Simulation summary

According to PBEsol, Pb substituting for Cu at the Σ9 (221)[1-10] symmetric tilt grain boundary in fcc Cu (0.39 nm² of GB area per Pb atom, stretched perpendicular to the GB plane at 0 K, in-plane lattice parameters fixed, bicrystal of 80 sites, 5.1 Å minimum width, GBs 12 Å apart, strain measured from the undoped bicrystal length, tension taken as positive) (remark: not fully relaxed) has a normal stress at 21% strain of 10.2 GPa.